Calculated properties

crystal	space group	system	method	result
BaAgNiAl5	C2/m	+0.75% uniaxial strain along [010]	GGA-PBEsol	density of states within about 0.4 eV of the Fermi level 0.324 states/eV per atom; energy relative to the unstrained cell 0.346 meV/atom; uniaxial stress, positive in tension 0.824 GPa
Pb4MgSe3Te2	R-3m, rhombohedral	-	r²SCAN	mean electron mass 0.23 m_e